Simulation summary

| Compound | Symmetry | System | Method | Remark | Result |
|---|---|---|---|---|---|
| wurtzite GaN with 8.33% Mg and 4.17% Ta on the cation sublattice | - | stress-free, Ga₄₂Mg₄Ta₂N₄₈ SQS supercell, one configuration | r2SCAN meta-GGA | the same calculation in r2SCAN+rVV10 missed its lab check | optical permittivity perpendicular to c 5.43; optical permittivity along c 5.61 |
| hydroxylated α-cristobalite SiO₂(101) (single silanols, 4.9 OH/nm²) | - | Zr atom (bonded to 4 Br, and to 2 O of the surface) of intact adsorbed ZrBr4, surface coverage 0.61 nm⁻² | PBEsol ΔSCF on r2SCAN+rVV10 geometries | not checked against measurements; less sure for a transition metal in a compound | core-level Zr 3d5/2 binding-energy shift (relative to Zr bonded to 4 Br in gaseous ZrBr4) -0.57 eV |
| ZrO2 | Pca21 | Li on Zr's site | HSE06 hybrid DFT | a charge may not be stable; the host's gap may be too narrow | transition level above valence band (+1/0) 1.06 eV; transition level below conduction band (+1/0) 4.47 eV; transition level above valence band (0/-1) 1.20 eV; transition level below conduction band (0/-1) 4.32 eV |
| Cd-doped wurtzite ZnO with Cd on 33.3% of cation sites | - | cell and ions relaxed to zero stress, one Zn₃₂Cd₁₆O₄₈ SQS cell, single ferroelectric domain | r2SCAN+rVV10 | not checked against measurements | elastic constant C11 178 GPa; elastic constant C12 122 GPa; elastic constant C13 111 GPa; elastic constant C33 174 GPa; elastic constant C44 28 GPa |